Within DFT (r2SCAN), TiNbO4 in Pmma (-1.5% uniaxial deformation along [010]) is found to have a volume of 18.1 Å³/atom.